DFT results

vdW-DF2 run on SiH2 on the bare iridium (111) surface, coverage 0.98 per nm², reacted: split into SiH (on Ir) and H (on Ir), 1 Si-H bond opened finished: shortest Si_ads–Ir_surf bond distance = 2.35 angstrom
rev-vdW-DF2 run on SiClF2 on the silicon-terminated IrSi(011) surface, Miller index referred to axes b < a < c (remark: some starts fell apart, so it may be short-lived) finished: smallest bond length between Si of the adsorbate and Ir of the surface = 2.27 angstrom, smallest bond length between Cl of the adsorbate and Si of the surface = 2.37 angstrom, r_max(F–Si), adsorbate-internal bonds = 1.61 angstrom, intra-adsorbate Si–Cl bond length = 2.26 angstrom